Formula	Symmetry	Functional	ΔE_f [eV atom⁻¹]
Cd1 Ni6 Ti1	P4/mmm, no. 123	r²SCAN+rVV10	-0.2